Simulation summary

Q: What does LAK on r²SCAN geometries give for an In atom (bonded to 4 O; 3.63 Å from the defect) at an O vacancy holding one H (charge +1; as H on metal; the missing O was bonded to 3 In; nearest metals In at 2.0 Å, In at 2.0 Å, In at 2.2 Å, Zn at 3.3 Å and In at 3.6 Å) in indium zinc oxide (amorphous, 5 In per 1 Zn) (remark: such values missed their lab check, which had only other elements; a learned potential made the glass)?
A: The indium-115 quadrupolar coupling C_Q is 270 MHz.